DFT results

a-SiOCN containing 11 at.% H (Si40O40N18C10H14 cell), reaction Si-O + H2 → Si-H + H-O of one molecule with one Si-O bond, a single 1.67 Å bond, picked for its low TS energy, between the attacked Si (bound to 3 O, 1 C) and the leaving O (bound to 2 Si, bond angle 158°); transition-state theory on r²SCAN+rVV10 (remark: not checked against measurements; the glass is a bond-switching model; other bonds change too; the highest of 2 saddles; rough, as the saddle's unstable mode wasn't resolved; no tunnelling or back reaction); common logarithm of the preexponential factor A in s⁻¹ (T = 900 °C, zero-point contribution included): 10.2
CH3C(O)CHCCH2 adsorbed at the (011) face of IrSi with Si termination (axis convention b < a < c); RPBE//rev-vdW-DF2 (remark: the same calculation in rev-vdW-DF2 missed its lab check on binding energies); harmonic ΔG_ads at 200 °C, 10 Pa: 0.05 eV; harmonic ΔG_ads at 300 °C, 10 Pa: 0.37 eV; harmonic ΔG_ads at 400 °C, 10 Pa: 0.69 eV